Q: What does HSE06 on r2SCAN geometries give for an O atom (bonded to 4 Zn; 3.51 Å from the defect) at an O vacancy with one H 2.0 Å away (charge -1; as H on metal; the missing O was bonded to 1 In and 3 Zn; the metals nearest to the vacant site are In at 1.6 Å, Zn at 1.9 Å, Zn at 2.1 Å, Zn at 2.6 Å and Zn at 3.3 Å) in amorphous indium-zinc oxide (1:1 In:Zn) (remark: such values missed their lab check; a learned potential made the glass; it may ionize in a larger cell; metals trap two of the electrons, and in HSE06 such forms are almost never as stable as charge +1)?
A: The C_Q (e²qQ/h) of ¹⁷O is 2.51 MHz.